First-principles data

Calculations on MgPb7Se4S4 [Cm] with HSE06 (remark: doubtful: it includes the strain energy of another functional's geometry) yield a formation energy referenced to the C2/m phases of MgPb$_{7}$Se$_{8}$ and MgPb$_{7}$S$_{8}$ of 6.967 meV atom⁻¹.